First-principles data

PBE predicts that the (110) Ti2CN surface [P4/mmm, tetragonal] (6.4 Å thick film) has a density of states within about 0.2 eV of the Fermi energy of 0.313 states/eV per atom.